CaZrPd4Bi2 [#166], +1% (0001) biaxial strain by GGA-PBE → mean density of states in a window of roughly ±0.2 eV centred on EF 0.266 states/eV per atom
ordered MoS1.5Se0.5, 2D slab by r²SCAN → unit-cell parameter a 3.216 angstrom, unit-cell parameter b 5.566 angstrom, average nearest-neighbor distance ⟨dNN⟩ 2.424 angstrom, thickness d from the bottommost to the topmost atom 3.259 angstrom, minimum first-shell distance around Mo 2.397 angstrom, maximum distance from Mo to its first-shell neighbors 2.532 angstrom
NbCo2Al [#123] by r²SCAN → frequency of the lowest Γ-point optical mode (negative values denote imaginary frequencies) 168.0 cm-1
Ga2AlBi3 [I-4m2] by PW91 (remark: doubtful: it includes the strain energy of another functional's geometry) → enthalpy of formation 0.00 eV per atom
K2CuP [Cmcm] by PBEsol+D3(BJ) → calculated Eg (direct) 1.358 eV
PdFe [Pm-3m] by r²SCAN (remark: not the ground state) → enthalpy of formation -0.02 eV per atom
K2NaMnF6 [#139], +1.2% (001) biaxial strain by GGA-PBE → largest local spin magnetic moment μ_spin 3.606 μB, strain energy per atom 0.807 meV/atom, mean in-plane normal stress in the tension-positive convention 0.982 GPa
TaTiC2 [#123], [100] axis strained uniaxially by +1.6% by SCAN → calculated energy gap 0.00 eV
Ge3Si3N8 [Pm], +4.5% shear strain between [100] and [010] by GGA-PBE → effective mass of electrons 0.40 m₀
Ni4TiSiO8 [#216] by GGA-PBEsol → enthalpy of formation -1.61 eV per atom
CuCd4Sb3 [#187], pressurized to 1 GPa by GGA-PBE → mean density of states in a window of roughly ±0.2 eV centred on EF 0.433 states/eV per atom
Sn3P4 [#176] by PET-MAD-S 1.6 (machine-learned potential) → enthalpy of formation 0.23 eV per atom
ordered ReS1.5Se0.5, 2D slab, constrained to the W2S3Se lattice by LDA → mean density of states in a window of roughly ±0.2 eV centred on EF 0.328 states/eV per atom
Pb2HfZrO6 [#123], pressurized to 3 GPa by GGA-PBEsol → average volume per atom 13.8 A^3/atom
NiAs-type CrTe, +1.2% (11-20) biaxial strain by GGA-PBEsol → mean density of states in a window of roughly ±0.2 eV centred on EF 0.717 states/eV per atom, spin polarization near EF 38.68 %, largest local spin magnetic moment μ_spin 3.091 μB, strain energy per atom 0.947 meV/atom, mean in-plane normal stress in the tension-positive convention 0.924 GPa [lab value: unstrained CrTe (NiAs type, P63/mmc): ordered moment = 2.45 μB (for Cr)]
AgAsO3 [#15], under +1.8% shear between [100] and [010] by GGA-PBE → frequency of the lowest Γ-point optical mode (negative values denote imaginary frequencies) 34.59 cm-1
Mg4SnSiO8 [#216] by MACE-MPA-0+D3(BJ) (machine-learned potential) → bulk modulus K 166 GPa
rock-salt NbC [Fm-3m], -0.8% biaxial strain in the (001) plane by MEAM (force field) → frequency of the lowest Γ-point optical mode (negative values denote imaginary frequencies) 513.0 cm-1
Hf9MnO20 [#12] by PBE+U → average volume per atom 12.4 A^3/atom
RbTaO3 [Amm2] by GGA-PBE → volumetric mass density 7.611 g/cm3, average nearest-neighbor distance ⟨dNN⟩ 2.126 angstrom, unit-cell parameter a 4.047 angstrom, unit-cell parameter b 5.815 angstrom, unit-cell edge length c 5.831 angstrom, mean bond length between the Rb site and its 12 nearest neighbours 2.896 angstrom
ZrSi2O6 [#21], constrained to the GeSi2O6 lattice by GLLB-SC → calculated Eg (direct) 8.441 eV
CO2 [#181] by GGA-PBEsol → enthalpy of formation -0.73 eV per atom
rhombohedral perovskite LaAlO3, +3% (0001) biaxial strain by LDA → effective mass of electrons 1.08 m₀
Ge3Si8C [#8], [100] axis strained uniaxially by -4.5% by GFN1-xTB (tight binding) (remark: doubtful: the gap is so narrow that the bands may be crossed or inverted) → calculated Eg (direct) 0.258 eV